First-principles data

r²SCAN+rVV10 predicts that a single Cl adatom on bare wurtzite ZnO(10-10) (remark: may depend on the cell and k-mesh) has a distance to the nearest Zn atom (at the easiest hop's saddle) of 2.17 Å, a height above the clean surface's outermost atom (at the easiest hop's saddle) of 2.09 Å, a Bader charge (at the easiest hop's saddle) of -0.60 e and a magnitude of its Hirshfeld spin moment (at the easiest hop's saddle) of 0.09 μB.
r²SCAN+rVV10 gives a single Co adatom on the Al_0.75Zn_0.25 top layer of Al(111) (remark: a lower site may have been missed; the adatom is metastable, as it's lower once it enters or rearranges the surface; functionals disagree on its spin; the added element's arrangement is assumed) a distance to the nearest Zn atom (at its lowest site) of 2.33 Å, a height above the clean surface's outermost atom (at its lowest site) of 1.40 Å and a magnitude of its Hirshfeld spin moment (at its lowest site) of 1.89 μB.